First-principles data

DFT-r2SCAN gives Mg4Pt2Ag3 (C2/m) a maximum ρλ over the transport axes of 11.9 ×10⁻¹⁶ Ω m².
DFT-r2SCAN predicts that PdCd2Ga (P63/mmc) has a maximum ρλ over the transport axes of 30.8 ×10⁻¹⁶ Ω m².
DFT-r2SCAN predicts that LuPt2B (P6_222, #180) has a maximum ρλ over the transport axes of 65.8 ×10⁻¹⁶ Ω m².
DFT-r2SCAN predicts that BaZn4Ga2 (Cmmm, #65) has a maximum ρλ over the transport axes of 17.1 ×10⁻¹⁶ Ω m².
r2SCAN+rVV10 predicts that Ba6Te5 (C2/m, #12) has a maximum ρλ over the transport axes of 82.7 ×10⁻¹⁶ Ω m² and a current spin polarisation P of 3 %.
DFT-r2SCAN predicts that Y5Sn3P (P6_3/mcm, #193) has a maximum ρλ over the transport axes of 249 ×10⁻¹⁶ Ω m².
DFT-r2SCAN predicts that Zr6NiIr5 (Immm, #71) has a maximum ρλ over the transport axes of 19.2 ×10⁻¹⁶ Ω m².
DFT-r2SCAN gives Sc3Pt5 (Cmmm, #65) a maximum ρλ over the transport axes of 23.7 ×10⁻¹⁶ Ω m².
r2SCAN+rVV10 predicts that CuSbTe (C2/m, #12) has a maximum ρλ over the transport axes of 519 ×10⁻¹⁶ Ω m².
DFT-r2SCAN predicts that Ca2Ni3Ge5 (Ibam, #72) has a maximum ρλ over the transport axes of 22.1 ×10⁻¹⁶ Ω m².
DFT-r2SCAN predicts that Mn3Pt (I4/mmm) has a maximum ρλ over the transport axes of 30.6 ×10⁻¹⁶ Ω m².
DFT-r2SCAN gives Zr3ZnIn (P2_1/m, #11) a maximum ρλ over the transport axes of 45.1 ×10⁻¹⁶ Ω m².